First-principles data

crystal	symmetry	method	adsorption energy of whole CO2 in the try's functional [eV]
TlInS(10-10)	P31m, trigonal	r²SCAN+rVV10	-0.30